Simulation summary

When CO₂ (Pbcn) (at 4 GPa) is calculated with HSE06+D3, the calculated band gap is 8.58 eV.
When SbPTe₃ (C2/m) is calculated with DFT (LDA), the calculated band gap is 0.00 eV.
When CaNiSi3 (Cmmm) is calculated with hybrid DFT (HSE06), the calculated band gap is 0.00 eV.
When Ba₂Au₄Zn₃Ga (P4̄m2) (+4.5% biaxial strain in the (001) plane) is calculated with hybrid DFT (HSE06), the calculated band gap is 0.00 eV.
We ran DFT-PBEsol on Ba₂NiAs₂ (I4/mmm) and found that its calculated band gap is 0.00 eV.
When HfZrNbSb (I4/mmm) is calculated with HISS, the calculated band gap is 0.00 eV.
When TaPt₂SSe₅ (P3m1) is calculated with rVV10, the calculated band gap is 0.00 eV.
We ran vdW-DF-cx on Sr₂LiAuIn₄ (Amm2) and found that its calculated band gap is 0.00 eV.
Experimentally, unstrained CdAs2 (I4122) has a band gap of 1.0 eV (approximate value, crystalline). When CdAs₂ (I4₁22) (-1.6% biaxial strain in the (100) plane) is calculated with HSEsol, the calculated band gap is 0.88 eV.
When H8NC3Cl (P21/c) is calculated with hybrid DFT (HSE06), the calculated band gap is 6.97 eV.
When Nb12WO33 (C2) (-1% biaxial strain in the (100) plane) is calculated with DFT-PBEsol, the calculated band gap is 2.11 eV.
We ran WC on Ag₂NiAl₃ (P3m1) and found that its calculated band gap is 0.00 eV.
We ran DFT-PBEsol on RuRhNi₂Cu₈ (I4/mmm) and found that its calculated band gap is 0.00 eV.
We ran hybrid DFT (HSE06) on Cu2HgZrS2Te2 (C2) (-1.5% uniaxial strain along [001]) and found that its calculated band gap is 1.02 eV.
When C4H5IN2O (P-1) (at 2 GPa) is calculated with rVV10, the calculated band gap is 3.09 eV.
When TiIrCoAl (F4̄3m) is calculated with PBEsol+DMFT, the calculated band gap is 0.00 eV.